{"formula": "otherwise clean Si(001)-2×1 with one C atom in the nearest like top site not bonded to the site", "case": "reaction H* + H* → H2(g) (recombinative desorption) at neighbouring atoms of two dimers in one row (Si-H and Si-H), 2.36 nm² slab cell", "xc": "transition-state theory on RPBE//r2SCAN+rVV10", "remark": "r2SCAN+rVV10 missed its lab check on barriers; a bare dimer is flat rather than buckled in some state; a state with two lone dangling bonds may have a lower, spin-polarized form", "base-10 logarithm of the barrier-crossing rate constant in s⁻¹ at 400 °C": -1.3, "base-10 logarithm of the barrier-crossing rate constant in s⁻¹ at 600 °C": 2.2, "base-10 logarithm of the barrier-crossing rate constant in s⁻¹ at 800 °C": 4.4, "base-10 logarithm of the barrier-crossing rate constant in s⁻¹ at 1000 °C": 5.9}
{"formula": "otherwise clean Si(001)-(2×1) surface", "case": "reaction CH2* → CH* + H* (decomposition of an adsorbed fragment; the group's H moves to a surface Si atom that is two bonds from its site) bridging the two atoms of one dimer (Si and Si), 2.36 nm² slab cell", "xc": "transition-state theory on RPBE//r2SCAN+rVV10", "remark": "r2SCAN+rVV10 missed its lab check on barriers", "base-10 logarithm of the barrier-crossing rate constant in s⁻¹ at 400 °C": -2.6, "base-10 logarithm of the barrier-crossing rate constant in s⁻¹ at 600 °C": 1.0, "base-10 logarithm of the barrier-crossing rate constant in s⁻¹ at 800 °C": 3.3, "base-10 logarithm of the barrier-crossing rate constant in s⁻¹ at 1000 °C": 4.9}
{"formula": "OH-terminated α-cristobalite SiO2(101), 4.9 single SiOH/nm²", "case": "reaction O-SiCl3* + H2O + H2O → O-SiCl2(OH)* + HCl + H2O (co-reactant's ligand exchange; following O-H* + SiCl4 → O-SiCl3* + HCl; the grafted Si is bonded to one O of the surface), 1.63 nm² slab cell", "xc": "transition-state theory on ωB97M-V//r2SCAN+rVV10", "remark": "r2SCAN+rVV10 missed its lab check on barriers; a higher saddle may lie on the way; the products lie above the transition state", "log10(k/s⁻¹) from the adsorbed state at 100 °C": 4.0, "log10(k/s⁻¹) from the adsorbed state at 200 °C": 5.6, "log10(k/s⁻¹) from the adsorbed state at 300 °C": 6.6, "log10(k/s⁻¹) from the adsorbed state at 400 °C": 7.3}
{"formula": "OH/H-terminated GaN(10-10) (one OH per surface Ga, one H per surface N)", "case": "etch step *Ga + *NH + HCl(g) + H2O(g) → *Ga-Cl + *NH-H + H2O(g) (HCl splitting its H-Cl bond over Ga and NH, with H2O as the proton's relay), periodic slab with a lateral area of 0.99 nm²", "xc": "transition-state theory on r2SCAN+rVV10", "remark": "not checked against measurements; the products lie above the transition state", "log10(k/s⁻¹) for barrier crossing from the adsorbed state at 25 °C": -15.8, "log10(k/s⁻¹) for barrier crossing from the adsorbed state at 250 °C": -4.4, "log10(k/s⁻¹) for barrier crossing from the adsorbed state at 600 °C": 1.6}
{"formula": "clean 2×1 Si(001) with all top-layer sites occupied by germanium", "case": "reaction In (second layer) + Ge (top layer) → In (top layer) + Ge (second layer) (direct exchange between the top two layers; the two bonded atoms swap places directly, with no adatom or vacancy to help), 2.36 nm² slab cell", "xc": "transition-state theory on r2SCAN+rVV10", "remark": "not checked against measurements", "base-10 logarithm of the barrier-crossing rate constant in s⁻¹ at 400 °C": 7.1, "base-10 logarithm of the barrier-crossing rate constant in s⁻¹ at 600 °C": 8.4, "base-10 logarithm of the barrier-crossing rate constant in s⁻¹ at 800 °C": 9.3, "base-10 logarithm of the barrier-crossing rate constant in s⁻¹ at 1000 °C": 9.8}
{"formula": "β-Si3N4(0001) bearing 6.0 NH2 groups and 6.0 NH groups per nm²", "case": "reaction N-Hf(NEtMe)3* + NH3 → N-Hf(NH2)(NEtMe)2* + HNEtMe (co-reactant's ligand exchange; following N-H* + Hf(NEtMe)4 → N-Hf(NEtMe)3* + HNEtMe; the grafted Hf is bonded to one NH and one NH2 of the surface), 1.50 nm² slab cell", "xc": "transition-state theory on RPBE//r2SCAN+rVV10", "remark": "r2SCAN+rVV10 missed its lab check on barriers", "log10(k/s⁻¹) from the adsorbed state at 300 °C": 3.9, "log10(k/s⁻¹) from the adsorbed state at 400 °C": 5.3}
{"formula": "clean Si(001)-(2×1) with one subsurface As atom just below the reaction site", "case": "reaction PH3(g) → PH2* + H* (dissociative adsorption) at the two atoms of one dimer (bare Si and bare Si), 2.36 nm² slab cell", "xc": "transition-state theory on RPBE//r2SCAN+rVV10", "remark": "r2SCAN+rVV10 missed its lab check on barriers", "log10(k/s⁻¹) from the adsorbed state at 800 °C": 9.5, "log10(k/s⁻¹) from the adsorbed state at 1000 °C": 10.0}
{"formula": "hydroxylated (-111) surface of monoclinic HfO2, bearing 2.3 terminal and 2.3 bridging OH groups per square nanometre", "case": "reaction O-H* + Si(nPr)Cl3 → O-Si(nPr)Cl2* + HCl (first ligand exchange), 1.31 nm² slab cell", "xc": "transition-state theory on r2SCAN+rVV10", "remark": "this method missed its lab check on barriers; a lower path may exist", "log10(k/s⁻¹) from the start of the reaction path at 100 °C": 5.7, "log10(k/s⁻¹) from the start of the reaction path at 200 °C": 7.1, "log10(k/s⁻¹) from the start of the reaction path at 300 °C": 8.0, "log10(k/s⁻¹) from the start of the reaction path at 400 °C": 8.6}
{"formula": "bare Cu(111)", "case": "reaction SiH2Cl2 → SiH2Cl* + Cl* (dissociative adsorption), 0.88 nm² cell", "xc": "transition-state theory on rev-vdW-DF2//r2SCAN+rVV10", "remark": "r2SCAN+rVV10 missed its lab check on barriers", "log10(k/s⁻¹) from the adsorbed state at 300 °C": 8.9, "log10(k/s⁻¹) from the adsorbed state at 400 °C": 9.5}
{"formula": "strained Si(001)-2x1:H (+1.5% in-plane, negative for compression)", "case": "reaction Ge (second layer) + Si (top layer) → Ge (top layer) + Si (second layer) (direct exchange between the top two layers; the two bonded atoms swap places directly, with no adatom or vacancy to help), 2.44 nm² slab cell", "xc": "transition-state theory on r2SCAN+rVV10", "remark": "not checked against measurements; a bare dimer is flat rather than buckled in some state; on this stretched face a flat dimer may be lower", "base-10 logarithm of the barrier-crossing rate constant in s⁻¹ at 400 °C": -12.6, "base-10 logarithm of the barrier-crossing rate constant in s⁻¹ at 600 °C": -6.4, "base-10 logarithm of the barrier-crossing rate constant in s⁻¹ at 800 °C": -2.4, "base-10 logarithm of the barrier-crossing rate constant in s⁻¹ at 1000 °C": 0.2}
{"formula": "bare Ir(111)", "case": "reaction MoO2Cl2 → MoOCl2* + O* (dissociative adsorption), 1.02 nm² cell", "xc": "transition-state theory on rev-vdW-DF2//r2SCAN+rVV10", "remark": "r2SCAN+rVV10 missed its lab check on barriers; a lower path may exist", "log10(k/s⁻¹) from the adsorbed state at 100 °C": 10.4, "log10(k/s⁻¹) from the adsorbed state at 200 °C": 10.9, "log10(k/s⁻¹) from the adsorbed state at 300 °C": 11.3, "log10(k/s⁻¹) from the adsorbed state at 400 °C": 11.5}
{"formula": "clean Si(001)-(2×1) with one subsurface P atom just below the reaction site", "case": "reaction GeH4(g) → GeH3* + H* (dissociative adsorption) at the two atoms of one dimer (bare Si and bare Si), 2.36 nm² slab cell", "xc": "transition-state theory on rev-vdW-DF2//r2SCAN+rVV10", "remark": "r2SCAN+rVV10 missed its lab check on barriers", "log10(k/s⁻¹) from the adsorbed state at 800 °C": 10.6}